{"compound": "elementary step Si3H8* + Br* → SiH3SiH2SiH2* + HBr* on TiSi(210) with Si termination (b < c < a setting)", "method": "rev-vdW-DF2", "remark": "a lower path, on which other bonds change too, may exist", "Si-H distance in the transition state (breaking bond) [Å]": 2.25, "H-Br distance in the transition state (forming bond) [Å]": 1.49, "magnitude of the transition state's imaginary frequency (rigid slab) [cm-1]": 488, "net Bader charge on the adsorbate in the transition state [e]": -1.23, "zero-point correction to the forward barrier [eV]": -0.11}
{"compound": "reaction Si2H6* → SiH3SiH2* + H* on Si-terminated CoSi2(111) precovered with 5.4 SiCl per nm²", "system": "in-plane cell area 1.12 nm²", "method": "rev-vdW-DF2", "Si-H distance in the transition state (breaking bond) [Å]": 1.77, "magnitude of the transition state's imaginary frequency (rigid slab) [cm-1]": 744, "net Bader charge on the adsorbate in the transition state [e]": -0.19, "zero-point correction to the forward barrier [eV]": -0.07}
{"compound": "the reaction SiHOH* → SiOH* + H* on Si-terminated tetragonal WSi2(112)", "method": "rev-vdW-DF2", "remark": "the barrier may be too low, as DFT didn't follow the whole path", "Si-H distance in the transition state (breaking bond) [Å]": 1.98, "magnitude of the transition state's imaginary frequency (rigid slab) [cm-1]": 332, "net Bader charge on the adsorbate in the transition state [e]": -0.19, "zero-point correction to the forward barrier [eV]": -0.06}
{"compound": "the reaction SiH2* → SiH* + H* on W(110)", "method": "rev-vdW-DF2", "Si-H distance in the transition state (breaking bond) [Å]": 1.99, "magnitude of the transition state's imaginary frequency (rigid slab) [cm-1]": 493, "net Bader charge on the adsorbate in the transition state [e]": -0.47, "zero-point correction to the forward barrier [eV]": -0.05}
{"compound": "SiHN(C(CH3)(NCH(CH3)2))(CH(CH3)2)* → SiN(C(CH3)(NCH(CH3)2))(CH(CH3)2)* + H* on the Co/Si-terminated CoSi(100) surface", "method": "rev-vdW-DF2", "Si-H distance in the transition state (breaking bond) [Å]": 2.40, "magnitude of the transition state's imaginary frequency (rigid slab) [cm-1]": 226, "net Bader charge on the adsorbate in the transition state [e]": 0.26, "zero-point correction to the forward barrier [eV]": -0.03}
{"compound": "scission of Si2H6* into SiH3SiH2* and H* on the (100) face of the δ phase of Ni2Si terminated by Ni (axes b < a < c)", "method": "rev-vdW-DF2", "remark": "it probably has a faster way to split", "Si-H distance in the transition state (breaking bond) [Å]": 2.08, "magnitude of the transition state's imaginary frequency (rigid slab) [cm-1]": 397, "net Bader charge on the adsorbate in the transition state [e]": -0.01, "zero-point correction to the forward barrier [eV]": -0.04}
{"compound": "the reaction SiHF* → SiF* + H* on Mo/Si-terminated tetragonal MoSi2(110)", "method": "rev-vdW-DF2", "Si-H distance in the transition state (breaking bond) [Å]": 3.10, "magnitude of the transition state's imaginary frequency (rigid slab) [cm-1]": 428, "net Bader charge on the adsorbate in the transition state [e]": -0.90, "zero-point correction to the forward barrier [eV]": -0.03}
{"compound": "the reaction SiHCH3* → SiCH3* + H* on Ru(0001)", "method": "rev-vdW-DF2", "Si-H distance in the transition state (breaking bond) [Å]": 2.34, "magnitude of the transition state's imaginary frequency (rigid slab) [cm-1]": 323, "net Bader charge on the adsorbate in the transition state [e]": 0.42, "zero-point correction to the forward barrier [eV]": -0.04}
{"compound": "*SiH3CH3 → *SiH2CH3 + *H on TaSi2(10-12) (Si-terminated)", "method": "rev-vdW-DF2", "remark": "a reactant or product has no intact minimum", "Si-H distance in the transition state (breaking bond) [Å]": 2.06, "magnitude of the transition state's imaginary frequency (rigid slab) [cm-1]": 487, "net Bader charge on the adsorbate in the transition state [e]": -0.57}
{"compound": "SiHF* → SiF* + H* on Mo(321)", "method": "rev-vdW-DF2", "Si-H distance in the transition state (breaking bond) [Å]": 1.95, "magnitude of the transition state's imaginary frequency (rigid slab) [cm-1]": 375, "net Bader charge on the adsorbate in the transition state [e]": -0.59, "zero-point correction to the forward barrier [eV]": -0.05}
{"compound": "*SiH3Br → *SiH2Br + *H on C54-TiSi2(111) (Si-terminated)", "method": "rev-vdW-DF2", "remark": "the saddle is mainly another motion than the bond's breaking", "Si-H distance in the transition state (breaking bond) [Å]": 1.71, "magnitude of the transition state's imaginary frequency (rigid slab) [cm-1]": 37, "net Bader charge on the adsorbate in the transition state [e]": -0.47, "zero-point correction to the forward barrier [eV]": -0.05}
{"compound": "*SiHN(C(CH3)(NCH3))(CH3) → *SiN(C(CH3)(NCH3))(CH3) + *H over Ir(111)", "method": "rev-vdW-DF2", "Si-H distance in the transition state (breaking bond) [Å]": 1.58, "magnitude of the transition state's imaginary frequency (rigid slab) [cm-1]": 678, "net Bader charge on the adsorbate in the transition state [e]": 0.40, "zero-point correction to the forward barrier [eV]": -0.11}
{"compound": "*SiH2 → *SiH + *H on Mo3Si(110) (Si-terminated)", "method": "rev-vdW-DF2", "Si-H distance in the transition state (breaking bond) [Å]": 2.43, "magnitude of the transition state's imaginary frequency (rigid slab) [cm-1]": 429, "net Bader charge on the adsorbate in the transition state [e]": -0.34, "zero-point correction to the forward barrier [eV]": -0.06}
{"compound": "SiHCH2CHCH2_ad → SiCH2CHCH2_ad + H_ad on RhSi(011) (MnP-type, Si-terminated, axes b < a < c)", "method": "rev-vdW-DF2", "remark": "the saddle has no imaginary mode on a rigid slab", "Si-H distance in the transition state (breaking bond) [Å]": 1.73, "net Bader charge on the adsorbate in the transition state [e]": -0.13, "zero-point correction to the forward barrier [eV]": -0.07}
{"compound": "elementary step SiH* → H* + Si* on the (111) surface of NiSi terminated by both Ni and Si", "method": "rev-vdW-DF2", "Si-H distance in the transition state (breaking bond) [Å]": 2.02, "magnitude of the transition state's imaginary frequency (rigid slab) [cm-1]": 418, "net Bader charge on the adsorbate in the transition state [e]": -0.47, "zero-point correction to the forward barrier [eV]": -0.06}
{"compound": "the reaction SiH2OC(CH3)(CHC(CH3)(O))* → SiHOC(CH3)(CHC(CH3)(O))* + H* on Cu(111)", "method": "rev-vdW-DF2", "Si-H distance in the transition state (breaking bond) [Å]": 2.10, "magnitude of the transition state's imaginary frequency (rigid slab) [cm-1]": 581, "net Bader charge on the adsorbate in the transition state [e]": -0.18, "zero-point correction to the forward barrier [eV]": -0.08}